Formula & Symmetry & Case & Method & Remark & Result \\
\hline
cubic gold (Au) & Fm-3m & H_i defect, additional low-lying site, H in 3-fold Au coordination, offset by 1.73 Å from the nearest unrelaxed Au position & r²SCAN & rough, from a coarse k-mesh & relaxation volume 3.8 Å³ \\
4H-SiC & P63mc & vacancy of Si, in its lowest form at each charge & DD-r2SCAN & not checked against measurements & charge-state -2 relaxation volume, Fermi level pinned to the valence band edge 3.6 Å³; Ω_rel for q = -2 with E_F at the conduction-band minimum 2.7 Å³; gradient of formation energy against tensile biaxial strain, (001) plane, charge -2, p-type limit (E_F at VBM) 16 meV/%; rate of change of formation energy with axial tensile strain, stress applied along [100] only, charge -2, electron chemical potential at the valence band maximum 6 meV/% \\
beta-Ga2O3 & C2/m & Bi on Ga's site, in its lowest form at each charge & HSE & not checked against measurements & relaxation volume ΔV_rel of the 0 charge state 17.1 Å³; biaxial strain coefficient of the formation energy, (001) plane, tensile strain positive, charge state q = 0 -301 meV/%; ∂E_form/∂ε for [100] uniaxial loading with free lateral relaxation, tensile strain positive, charge 0 -61 meV/% \\
aluminum (Al) & - & O_i defect, at the global minimum of its migration energy profile & RPBE & the same calculation in PBEsol missed its lab check & relaxation volume 9.2 Å³ \\
zinc oxide (ZnO) & - & V_O–C_O center, at the global minimum of its migration energy profile & GGA-PBEsol & a rival form or path lies close; not checked against measurements & relaxation volume ΔV_rel of the 0 charge state 4.7 Å³ \\
InGaZnO4 & P2/m & interstitial H next to interstitial O, with its cations ordered, in its lowest form at each charge & DD-r2SCAN & the pair may not be bound; not checked against measurements & charge-state +2 relaxation volume, Fermi level pinned to the valence band edge 21.2 Å³; Ω_rel for q = +2 with E_F at the conduction-band minimum 28.6 Å³ \\
silicon (Si) & - & Co_Si defect, global-minimum configuration found for each charge state & HSE & - & charge-state -2 relaxation volume, Fermi level pinned to the valence band edge -0.2 Å³; Ω_rel for q = -2 with E_F at the conduction-band minimum 5.4 Å³; gradient of formation energy against tensile biaxial strain, (001) plane, charge -2, p-type limit (E_F at VBM) 2 meV/%; rate of change of formation energy with axial tensile strain, stress applied along [110] only, charge -2, electron chemical potential at the valence band maximum 1 meV/% \\
orthorhombic hafnium oxide (HfO2) & Pca2_1 & V_O–Si_Hf center, global-minimum configuration found for each charge state & r²SCAN & not checked against measurements & relaxation volume ΔV_rel of the 0 charge state 0.7 Å³; biaxial strain coefficient of the formation energy, (001) plane, tensile strain positive, charge state q = 0 31 meV/%; ∂E_form/∂ε for [100] uniaxial loading with free lateral relaxation, tensile strain positive, charge 0 -29 meV/% \\
rutile tin dioxide & - & Si_Sn defect, global-minimum configuration found for each charge state & HSEsol & not checked against measurements & relaxation volume ΔV_rel of the 0 charge state -13.6 Å³; biaxial strain coefficient of the formation energy, (001) plane, tensile strain positive, charge state q = 0 173 meV/%; ∂E_form/∂ε for [100] uniaxial loading with free lateral relaxation, tensile strain positive, charge 0 34 meV/% \\
cubic cobalt disilicide (CoSi2) & Fm-3m & V_Si defect & r²SCAN & - & relaxation volume V_rel calculated with a supercell of 96 lattice sites -5.2 Å³ \\
cubic Al2Lu & Fd-3m & Lu_Al defect & r²SCAN & - & relaxation volume V_rel calculated with a supercell of 96 lattice sites 16.2 Å³ \\
hexagonal Al5W & P6_322 & W_Al defect, Al 2b site & r²SCAN & - & relaxation volume V_rel calculated with a supercell of 216 lattice sites -0.3 Å³; distance from the point-defect atom to the closest aluminum atom 2.75 Å \\